Calculated properties

- β-Si3N4 (P63/m), P on Si's site next to interstitial O, charge 0, Cs symmetry: RPBE at r2SCAN's lattice d(O–P) at the defect 1.502 Å